Calculated properties

monoclinic Bi<sub>2</sub>O<sub>2</sub>(SO<sub>4</sub>) (C2/c), H<sub>i</sub>; r2SCAN with HSE06 band edges; transition level above valence band (+1/-1): 3.20 eV; transition level below conduction band (+1/-1): 0.84 eV
RbH2I3 (P-1); r2SCAN+rVV10; nearest neighbours (H–I): 1.67 Å; nearest neighbours (Rb–I): 3.66 Å
C13H10CdFNO5 (P-1), (011) surface, ending in H over CH2; r2SCAN+rVV10; tensile surface stress averaged over directions: 0.1 N/m
Rb6InP3S14 (C2/c), N on S's site, site 8f at 0.13 0.39 0.24, in the growth that favours it most; r2SCAN+rVV10 with HSE06 band edges; formation energy with Fermi level at valence band top (charge +1): 1.69 eV; formation energy with Fermi level at valence band top (charge 0): 2.06 eV; formation energy with Fermi level at valence band top (charge -1): 3.59 eV
monoclinic Ag<sub>3</sub>BiS<sub>3</sub> (P2<sub>1</sub>/c), V<sub>Bi</sub>; r2SCAN with HSE06 band edges (remark: further charges may be stable); transition level above valence band (+1/-1): 0.77 eV; transition level below conduction band (+1/-1): 1.12 eV; transition level above valence band (-1/-3): 1.36 eV; transition level below conduction band (-1/-3): 0.52 eV
cuspidine-type Pr<sub>4</sub>Ga<sub>2</sub>O<sub>9</sub>, F<sub>O</sub>, Wyck. 4e, frac. coords 0.42 0.0 0.11, defect's lowest-energy growth limit; r2SCAN with HSE06 band edges (remark: further charges may be stable); formation energy with Fermi level at valence band top (charge +1): -3.11 eV
tetragonal cadmium germanium nitride (I-42d), V<sub>Ge</sub>; r2SCAN with HSE06 band edges; transition level above valence band (+4/+2): 0.51 eV; transition level below conduction band (+4/+2): 1.51 eV
Mn3O5 (P-1), (01-2) surface, ending in O over O and O; r2SCAN meta-GGA; moment within spheres of topmost atoms (Mn): 3.04 μB
cubic neodymium mononitride (210) (Fm-3m), outermost layer a half-occupied layer of NdN, subsurface NdN; r2SCAN meta-GGA; surface energy: 1.38 J/m²
GeS (P21/m), S vacancy, in the growth that favours it most; r2SCAN+rVV10 with HSE06 band edges (remark: further charges may be stable; The perfect crystal gains by a distortion that a defect or a carrier set off in another calculation, so it is probably unstable at 0 K, and these numbers are for the undistorted form); formation energy with Fermi level at valence band top (charge +2): 1.66 eV; formation energy with Fermi level at valence band top (charge +1): 1.57 eV; formation energy with Fermi level at valence band top (charge 0): 1.32 eV; formation energy with Fermi level at valence band top (charge -1): 1.97 eV; formation energy with Fermi level at valence band top (charge -2): 2.41 eV
Pt<sub>0.952</sub>Hf<sub>0.048</sub>Se<sub>2</sub> (P-3m1), random-alloy phase; r2SCAN+rVV10; volume: 21.8 Å³ per atom
tetragonal NaLi<sub>3</sub>SiO<sub>4</sub> (I4<sub>1</sub>/a), Li<sub>Si</sub>; HSE06 hybrid DFT (remark: further charges may be stable); transition level above valence band (-1/-3): 3.53 eV; transition level below conduction band (-1/-3): 2.95 eV
hexagonal LaMgPt (0001) (P-62m), outermost layer Mg<sub>3</sub>Pt<sub>2</sub>, subsurface La<sub>3</sub>Pt and, on the other side, outermost layer La<sub>3</sub>Pt, subsurface Mg<sub>3</sub>Pt<sub>2</sub>; r2SCAN meta-GGA; mean surface energy: 1.09 J/m²; mean tensile surface stress averaged over directions: 1.1 N/m
tetragonal YbMo<sub>2</sub>Al<sub>4</sub> (101) (I4/mmm), outermost layer 2 Al, subsurface Mo; r2SCAN meta-GGA; work function: 4.63 eV
cubic Ti<sub>3</sub>Sb (Pm-3n), W as a dilute alloying solute; r2SCAN meta-GGA (remark: it replaces Sb); heat of solution at saturation: -0.03 eV; change of volume: -5.2 Å³ per solute atom
tetragonal Cu<sub>2</sub>AlBSe<sub>4</sub> (I-4), V<sub>Se</sub>, optimal growth conditions for forming the defect; r2SCAN with HSE06 band edges; formation energy with Fermi level in mid gap: 2.59 eV
hexagonal chromium dinitride (10-10) (P6<sub>3</sub>/mmc), outermost layer Cr, subsurface 4 N, from the bulk band edges; r2SCAN meta-GGA; electron affinity: 3.51 eV
epsilon-iron sesquioxide (120), outermost layer O (out of Fe<sub>2</sub>O<sub>4</sub>), subsurface a half-occupied layer of O, a half-occupied layer of Fe<sub>2</sub>O<sub>2</sub>, a half-occupied layer of Fe<sub>4</sub>O<sub>4</sub>, a half-occupied layer of Fe<sub>2</sub>O<sub>2</sub>, a half-occupied layer of O, Fe, Fe<sub>2</sub>O<sub>3</sub> (out of Fe<sub>2</sub>O<sub>4</sub>) and O; r2SCAN+U; filled surface states above valence top: 0.69 eV; empty surface states below conduction bottom: 0.10 eV; tensile surface stress averaged over directions: 1.1 N/m
TmCoGa5 (P4/mmm), neutral Ga vacancy, site 1c at 0.5 0.5 0, Ga-rich; r2SCAN meta-GGA; formation energy: 1.09 eV
monoclinic BaCaSb<sub>4</sub> (001) (Pm), outermost layer Sb, subsurface Sb and Ca; r2SCAN+rVV10; work function: 4.92 eV
triclinic KSb<sub>2</sub>Se<sub>4</sub> (011) (P-1), outermost layer Se, subsurface Se and K; r2SCAN+rVV10; surface energy: 0.27 J/m²
monoclinic YSc<sub>2</sub>In<sub>3</sub>Se<sub>6</sub> (C2/m), Sn<sub>In</sub>, Wyckoff position 2d (0, 0.5, 0.5), growth conditions most favorable for the defect; r2SCAN+rVV10 with HSE06 band edges (remark: further charges may be stable); formation energy with Fermi level in mid gap: 1.12 eV
orthorhombic Bi<sub>2</sub>CuSnS<sub>5</sub> (001) (Cmc2<sub>1</sub>), outermost layer a half-occupied layer of S, subsurface S and Bi; r2SCAN meta-GGA; work function: 5.11 eV
orthorhombic MgB<sub>2</sub>C<sub>2</sub> (Cmce), vanadium dopant on a Mg site, 8d site (0.15, 0, 0); r2SCAN with HSE06 band edges; transition level above valence band (+2/+1): 0.00 eV; transition level below conduction band (+2/+1): 1.89 eV; transition level above valence band (+1/0): 0.46 eV; transition level below conduction band (+1/0): 1.43 eV; transition level above valence band (0/-1): 1.86 eV; transition level below conduction band (0/-1): 0.03 eV